Calculations on the (100) face of C1 N1 Nb2 [#44] (thickness t = 8.9 Å) with GGA-PBEsol yield a surface energy σ of 3.02 J/m^2.
Calculations on the (001) face of Ga1 H2 K1 [#63] (thickness t = 4.5 Å) with r²SCAN-L (remark: doubtful: it includes the strain energy of another functional's geometry) yield a surface energy σ of 0.42 J/m^2.